Simulation summary

initially bare amorphous Al2O3, after adsorbing 14.4 HCl per nm², 1.11 nm² cell | r²SCAN+rVV10 (remark: a rebuilt layer, which a real surface needn't reach; one patch of a glass that a learned potential made) | number of back bonds broken in the simulation cell 18